1. hexagonal SrRh₆Sb₄ (strontium rhodium antimonide) (P6̄m2): r2SCAN average volume of strontium atoms by Bader partitioning 17.3 Å3, average volume of rhodium atoms by Bader partitioning 18.2 Å3, average volume of antimony atoms by Bader partitioning 19.1 Å3
2. cubic MgTaRhIr intermetallic (F4̄3m): r2SCAN average volume of magnesium atoms by Bader partitioning 4.9 Å3, average volume of tantalum atoms by Bader partitioning 13.2 Å3, average volume of rhodium atoms by Bader partitioning 19.6 Å3, average volume of iridium atoms by Bader partitioning 23.8 Å3
3. monoclinic KBiCl₄ (potassium bismuth chloride) (C2/c): r2SCAN+rVV10 average volume of potassium atoms by Bader partitioning 22.4 Å3, average volume of bismuth atoms by Bader partitioning 20.6 Å3, average volume of chlorine atoms by Bader partitioning 35.5 Å3
4. trigonal Ba1 Cr1 I1 O6 (P312): r2SCAN average volume of barium atoms by Bader partitioning 25.9 Å3, average volume of chromium atoms by Bader partitioning 7.8 Å3, average volume of iodine atoms by Bader partitioning 8.7 Å3, average volume of oxygen atoms by Bader partitioning 15.2 Å3
5. orthorhombic Ca₃Cu₆As₅ (calcium copper arsenide) (Pmmn): r2SCAN average volume of calcium atoms by Bader partitioning 13.4 Å3, average volume of copper atoms by Bader partitioning 14.2 Å3, average volume of arsenic atoms by Bader partitioning 23.9 Å3
6. Y2RhIr3P4 (P-4m2): r2SCAN average volume of yttrium atoms by Bader partitioning 14.2 Å3, average volume of rhodium atoms by Bader partitioning 16.9 Å3, average volume of iridium atoms by Bader partitioning 19.1 Å3, average volume of phosphorus atoms by Bader partitioning 14.5 Å3
7. triclinic C₁₃H₁₁ClO₄ (P1̄): r2SCAN+rVV10 average volume of carbon atoms by Bader partitioning 9.0 Å3, average volume of hydrogen atoms by Bader partitioning 6.0 Å3, average volume of oxygen atoms by Bader partitioning 16.7 Å3, average volume of chlorine atoms by Bader partitioning 27.7 Å3
8. Ti6Fe5Ge (Immm): r2SCAN average volume of titanium atoms by Bader partitioning 10.4 Å3, average volume of iron atoms by Bader partitioning 17.0 Å3, average volume of germanium atoms by Bader partitioning 20.1 Å3
9. tetragonal Na₄NpO₅ (sodium neptunium oxide) (I4/m): r2SCAN+U average volume of sodium atoms by Bader partitioning 8.1 Å3, average volume of neptunium atoms by Bader partitioning 14.4 Å3, average volume of oxygen atoms by Bader partitioning 16.4 Å3
10. YRhBC (P4/nmm): r2SCAN average volume of yttrium atoms by Bader partitioning 13.6 Å3, average volume of rhodium atoms by Bader partitioning 16.2 Å3, average volume of boron atoms by Bader partitioning 5.7 Å3, average volume of carbon atoms by Bader partitioning 17.4 Å3
11. cubic Fe₉Co₇ intermetallic (Pm3̄m): r2SCAN average volume of iron atoms by Bader partitioning 11.0 Å3, average volume of cobalt atoms by Bader partitioning 11.9 Å3
12. orthorhombic Sc₆Co₅Zn intermetallic (Immm): r2SCAN average volume of scandium atoms by Bader partitioning 11.1 Å3, average volume of cobalt atoms by Bader partitioning 21.2 Å3, average volume of zinc atoms by Bader partitioning 21.9 Å3
13. Np2BrCl5 (Pm): r2SCAN+U average volume of neptunium atoms by Bader partitioning 20.1 Å3, average volume of bromine atoms by Bader partitioning 32.1 Å3, average volume of chlorine atoms by Bader partitioning 26.9 Å3
14. tetragonal Ba₂SrCaAg intermetallic (P4/mmm): r2SCAN average volume of barium atoms by Bader partitioning 42.9 Å3, average volume of strontium atoms by Bader partitioning 74.1 Å3, average volume of calcium atoms by Bader partitioning 40.5 Å3, average volume of silver atoms by Bader partitioning 58.3 Å3
15. Rb2ZnCoF6 (Fm-3m): r2SCAN+U average volume of rubidium atoms by Bader partitioning 21.5 Å3, average volume of zinc atoms by Bader partitioning 8.5 Å3, average volume of cobalt atoms by Bader partitioning 9.2 Å3, average volume of fluorine atoms by Bader partitioning 13.1 Å3
16. rhombohedral Hf₆SnC (hafnium tin carbide) (R3̄): r2SCAN average volume of hafnium atoms by Bader partitioning 19.6 Å3, average volume of tin atoms by Bader partitioning 29.1 Å3, average volume of carbon atoms by Bader partitioning 14.3 Å3
17. triclinic Ag2 Br8 I1 K1 (P1̄): r2SCAN+rVV10 average volume of potassium atoms by Bader partitioning 21.1 Å3, average volume of silver atoms by Bader partitioning 19.4 Å3, average volume of iodine atoms by Bader partitioning 30.0 Å3, average volume of bromine atoms by Bader partitioning 35.7 Å3
18. tetragonal SrMg₂In₄ intermetallic (I4/mmm): r2SCAN average volume of strontium atoms by Bader partitioning 20.8 Å3, average volume of magnesium atoms by Bader partitioning 9.3 Å3, average volume of indium atoms by Bader partitioning 34.7 Å3
19. tetragonal SrPd₂Bi₂ intermetallic (P4/nmm): r2SCAN+rVV10 average volume of strontium atoms by Bader partitioning 20.6 Å3, average volume of palladium atoms by Bader partitioning 23.8 Å3, average volume of bismuth atoms by Bader partitioning 28.8 Å3
20. monoclinic MnF₅ (manganese fluoride) (P2₁): r2SCAN+U+rVV10 average volume of manganese atoms by Bader partitioning 5.9 Å3, average volume of fluorine atoms by Bader partitioning 13.4 Å3
21. TlZnRhF6 (Imma): r2SCAN average volume of thallium atoms by Bader partitioning 33.6 Å3, average volume of zinc atoms by Bader partitioning 8.4 Å3, average volume of rhodium atoms by Bader partitioning 12.1 Å3, average volume of fluorine atoms by Bader partitioning 14.0 Å3
22. CsTlSbF5 (Cmcm): r2SCAN average volume of cesium atoms by Bader partitioning 33.2 Å3, average volume of thallium atoms by Bader partitioning 30.6 Å3, average volume of antimony atoms by Bader partitioning 20.8 Å3, average volume of fluorine atoms by Bader partitioning 15.8 Å3
23. cubic Ca6 N1 Si2 (Fm3̄m): r2SCAN average volume of calcium atoms by Bader partitioning 15.8 Å3, average volume of silicon atoms by Bader partitioning 50.7 Å3, average volume of nitrogen atoms by Bader partitioning 17.4 Å3
24. orthorhombic LaMg₂Ga₄ intermetallic (Immm): r2SCAN average volume of lanthanum atoms by Bader partitioning 23.3 Å3, average volume of magnesium atoms by Bader partitioning 8.0 Å3, average volume of gallium atoms by Bader partitioning 28.4 Å3
25. Sc2MgTi (P4/mmm): r2SCAN average volume of scandium atoms by Bader partitioning 16.4 Å3, average volume of magnesium atoms by Bader partitioning 24.4 Å3, average volume of titanium atoms by Bader partitioning 32.4 Å3
26. cubic Ba₂MgRhO₆ (barium magnesium rhodium oxide) (Fm3̄m): r2SCAN average volume of barium atoms by Bader partitioning 20.9 Å3, average volume of magnesium atoms by Bader partitioning 4.6 Å3, average volume of rhodium atoms by Bader partitioning 9.4 Å3, average volume of oxygen atoms by Bader partitioning 12.5 Å3
27. cubic Y₂Zr₂O₇ (yttrium zirconium oxide) (Fd3̄m): r2SCAN average volume of yttrium atoms by Bader partitioning 12.7 Å3, average volume of zirconium atoms by Bader partitioning 10.0 Å3, average volume of oxygen atoms by Bader partitioning 14.1 Å3
28. monoclinic CsYCuBr₅ (cesium yttrium copper bromide) (C2/c): r2SCAN+rVV10 average volume of cesium atoms by Bader partitioning 38.7 Å3, average volume of yttrium atoms by Bader partitioning 14.8 Å3, average volume of copper atoms by Bader partitioning 16.3 Å3, average volume of bromine atoms by Bader partitioning 39.9 Å3
29. BaPdPt2 (R-3m): r2SCAN average volume of barium atoms by Bader partitioning 22.1 Å3, average volume of palladium atoms by Bader partitioning 17.5 Å3, average volume of platinum atoms by Bader partitioning 20.7 Å3
30. tetragonal Sr₂FeSnO₆ (strontium iron tin oxide) (P4/mmm): r2SCAN+U average volume of strontium atoms by Bader partitioning 16.0 Å3, average volume of iron atoms by Bader partitioning 6.8 Å3, average volume of tin atoms by Bader partitioning 8.9 Å3, average volume of oxygen atoms by Bader partitioning 12.8 Å3
31. monoclinic As1 Np1 Se1 (P2₁/m): r2SCAN average volume of neptunium atoms by Bader partitioning 20.6 Å3, average volume of arsenic atoms by Bader partitioning 23.1 Å3, average volume of selenium atoms by Bader partitioning 27.3 Å3
32. Y2IrTe (R3m): r2SCAN+rVV10 average volume of yttrium atoms by Bader partitioning 15.9 Å3, average volume of iridium atoms by Bader partitioning 34.0 Å3, average volume of tellurium atoms by Bader partitioning 39.6 Å3